Calculated properties

| Crystal | Space group | System | Functional | Remark | Net moment [μB per atom] |
|---|---|---|---|---|---|
| YTiInAl | P4mm, #99 | with the lattice vectors of YScInAl | DFT-LDA | - | 0.2 |
| TiAg<sub>2</sub> | Cmcm, #63 | - | OFR2 | not the ground state | 0.2 |
| Ba<sub>2</sub>MnTeO<sub>6</sub> | Fm-3m, #225 | - | DFT-LDA | not the ground state | 0.5 |
| DyTi<sub>2</sub>Co<sub>2</sub> | I4/mmm, #139 | uniaxial [100] strain of -1.5% | DFT (PBEsol) | - | 1.0 |
| TiV2MoO6 | R3 | - | LDA+U | doubtful | 0.2 |
| VSnO<sub>4</sub> | I4<sub>1</sub>md, #109 | - | GAM | - | 0.2 |
| Ba<sub>2</sub>VO<sub>4</sub> | I4/mmm, #139 | - | r2SCAN meta-GGA | - | 0.1 |
| Hf<sub>2</sub>VN<sub>3</sub> | Immm, #71 | - | BEEF-vdW | - | 0.3 |